Simulation summary

r2SCAN+rVV10 with HSE06 band edges run on hexagonal YCuO₂(112̄2)/cubic BaSnO₃(110) stack, lattice match 3 finished: valence offset (film less substrate) = 2.00 eV, conduction offset (film less substrate) = 3.34 eV
r2SCAN+rVV10 with HSE06 band edges run on tetragonal SrHBr(001)/cubic KCl(100) stack finished: valence offset (film less substrate) = 1.81 eV, conduction offset (film less substrate) = -0.00726 eV